## CaAuP (P6<sub>3</sub>/mmc)
DFT (r2SCAN) results
lowest zone-center optical phonon frequency (negative if imaginary): 57.36 cm^-1

## TbZnSn<sub>2</sub> (P4/nmm)
SevenNet-0 (machine-learned potential) results
lowest zone-center optical phonon frequency (negative if imaginary): 26.60 cm^-1